First-principles data

formula  space group  functional  remark  result
TmIn₃ (100)/cubic GeTe (100) junction  -  r2SCAN+rVV10  -  shortest nearest-neighbor distance across the interface 2.82 Å; dipole potential step across the interface -0.520 eV
WC (101̄0)/Cu (100) junction  -  r2SCAN+rVV10  -  work of separation 3.59 J/m²; shortest nearest-neighbor distance across the interface 1.91 Å; ΔΦ (WC relative to Cu) 0.938 eV
SrGeTeO₆ (0001)/Si (111) junction  -  r2SCAN+rVV10  -  shortest nearest-neighbor distance across the interface 3.19 Å
CaMg₂As₂ (0001)/WSe₂ (0001) junction  -  r2SCAN+rVV10  -  work of separation 0.383 J/m²; shortest nearest-neighbor distance across the interface 3.01 Å; dipole potential step across the interface -0.109 eV
LiSi₂N₃  Cmc2₁, No. 36  DFT (r2SCAN)  -  electronic part of the relative permittivity at the r²SCAN level 4.02
P-6m2 WN(0001) on P-3m1 Ag2BaS2(0001), fit 2  -  r2SCAN+rVV10  -  shortest nearest-neighbor distance across the interface 2.44 Å; dipole potential step across the interface 1.43 eV
BiTeCl on GaS  -  r2SCAN+rVV10  -  binding energy per unit area 10.4 meV Å⁻²; vertical distance between the layers 3.35 Å; interlayer dipole step 0.00953 eV
I-42d AgGaS2(101) on Ia-3d Y3Al5O12(110)  -  r2SCAN+rVV10 with HSE06 band edges  -  valence band offset Ev(AgGaS₂) − Ev(Y₃Al₅O₁₂) 1.95 eV; conduction band offset Ec(AgGaS₂) − Ec(Y₃Al₅O₁₂) -2.03 eV
film of Pt (111) on WSe₂ (0001)  -  r2SCAN+rVV10 with HSE06 band edges  this method failed a lab check: a barrier's change between two metals on one substrate  Ec − EF at the interface 0.879 eV; EF − Ev at the interface 0.537 eV
R-3c IrF3(01-12) on Pnma Ca2Ge(001)  -  r2SCAN+rVV10  -  work of separation 3.13 J/m²; shortest nearest-neighbor distance across the interface 2.16 Å; dipole potential step across the interface 4.84 eV
GaGeTe (0001)/SrGa₂Te₄ (010) junction  -  r2SCAN+rVV10  -  work of separation 0.266 J/m²; shortest nearest-neighbor distance across the interface 3.45 Å; dipole potential step across the interface 0.0502 eV
Fm-3m Rb2TeCl6(100) on P21/c TaON(100)  -  r2SCAN+rVV10  -  work of separation 0.384 J/m²; shortest nearest-neighbor distance across the interface 2.66 Å; dipole potential step across the interface -2.30 eV
film of Na (110) on monoclinic Al₂O₃ (100)  -  r2SCAN+rVV10 with HSE06 band edges  this method failed a lab check: a barrier's change between two metals on one substrate  Ec − EF at the interface 1.03 eV; EF − Ev at the interface 5.61 eV
junction between SrGe₀.₂₅Zr₀.₇₅O₃ and BiYO₃ grown on LaInO₃(001)  -  a dielectric-dependent hybrid + spin-orbit coupling  this method failed a lab check: barrier for electrons  conduction band offset Ec(BiYO₃) − Ec(SrZr₀.₇₅Ge₀.₂₅O₃) -1.07 eV
film of TaAs (103) on ZnSe (110)  -  r2SCAN+rVV10 with HSE06 band edges  this method failed a lab check: a barrier's change between two metals on one substrate  Ec − EF at the interface 0.960 eV; EF − Ev at the interface 1.38 eV
Fm-3m PbS(100) on I-42d MgSiAs2(001)  -  r2SCAN+rVV10 with HSE06 band edges  -  valence band offset Ev(PbS) − Ev(MgSiAs₂) -0.0392 eV; conduction band offset Ec(PbS) − Ec(MgSiAs₂) -1.35 eV
Hf₂S (0001)/hexagonal CuAlO₂ (101̄0) junction  -  r2SCAN+rVV10  this method failed a lab check: work of separation  work of separation 3.32 J/m²
NbRu (111)/TaBO₄ (110) junction  -  r2SCAN+rVV10  this method failed a lab check: work of separation  work of separation 2.30 J/m²
LaSi on InGaP2(110)  -  r2SCAN with HSE06 band edges  this method failed a lab check: a barrier's change between two contacts on one III–V crystal; this method failed a lab check: a barrier's change between two nitrides or other such compounds on Si or Ge  Ec − EF at the interface 1.27 eV; EF − Ev at the interface 0.462 eV
Ba₃In₂O₅Cl₂  I4/mmm, No. 139  DFT (r2SCAN)  -  total magnetic moment per atom 0.00 μB/atom
ML ZrS₂ on a ZrN (100) electrode  -  r2SCAN+rVV10  -  work of separation without relaxation 1.96 J/m²; vertical distance between the monolayer and the surface 2.65 Å; contact work function 2.17 eV; sheet-induced vacuum level shift 3.03 eV
Co₂MnSn (111)/GaS (0001) junction  -  r2SCAN+rVV10  this method failed a lab check: work of separation  work of separation 0.902 J/m²
RbHoS₂ (101̄4)/ZrSiO₄ (110) junction  -  r2SCAN+rVV10  -  work of separation 0.457 J/m²; shortest nearest-neighbor distance across the interface 2.41 Å; dipole potential step across the interface -0.907 eV
2D heterostructure LaOBr/arsenene  -  r2SCAN+rVV10  -  binding energy per unit area 10.2 meV Å⁻²; vertical distance between the layers 3.63 Å; interlayer dipole step -0.101 eV